Simulation summary

Calculations on monoclinic ZrSnGe3SiN8 (space group Pm) with HSE06@PBE yield a calculated VBM–CBM gap of 2.6 eV.
With HSE06@PBE, we obtain for perovskite CsCdF3 a calculated VBM–CBM gap of 5.3 eV.
Calculations on Al3PAsSb (space group P3m1) (-1% uniaxial strain along [11-20]) with PBE yield a calculated VBM–CBM gap of 0.5 eV.
With MS2, we obtain for orthorhombic Si7C (space group Amm2) (-3.6% biaxial (001) strain at constant perpendicular cell length) a calculated VBM–CBM gap of 0.0 eV.